Calculations on Lu2S2BrI in Pmm2 with LDA yield an enthalpy of formation of -2.07 eV atom⁻¹.